Computed values

| Compound | Space group | Case | Method | Remark | Work function [eV] |
|---|---|---|---|---|---|
| MgPd3Cu2 | P-3m1 | (10-10) surface, 14.7 Å film | LDA | - | 4.78 |
| Ti2Ge | I4/mmm | (001) surface, 7.1 Å film | HSE06 | - | 3.54 |
| (11-20)-oriented hexagonal Ta2CN surface | P-6m2 | 5.9-Å-thick slab | PBEsol | - | 4.41 |
| (110)-oriented CsCl-type VRu surface | - | 10.5-Å-thick slab | HSE12s | - | 4.64 |
| GdSI | - | P_S in a sheet, on 1 of 12 sublattice sites | PBEsol | - | 6.12 |
| (11-20)-oriented hexagonal InCuGa2O4 surface | P-6m2 | 7.5-Å-thick slab | HSE06 | doubtful | 4.66 |
| SrAu2AgZn2 | P-3m1 | (11-20) surface, 8.9 Å film | HISS+SOC | - | 3.77 |
| Mn4GaC2As | P-6m2 | (11-20) surface, 7.3 Å film | HSE06 | doubtful | 4.35 |
| Mn3FeNi2 | P4/mmm | (110) surface, 4.0 Å film | r2SCAN | - | 4.17 |
| (110)-oriented cubic NbW2Mo surface | Fm-3m | 11.2-Å-thick slab | r2SCAN+SOC | - | 4.66 |
| (100)-oriented orthorhombic Mg2PtPd3 surface | Cmmm | 8.0-Å-thick slab | HSE06 | - | 4.31 |
| (010)-oriented monoclinic TaNi4Ga surface | C2/m | 11.7-Å-thick slab | PBEsol | - | 4.76 |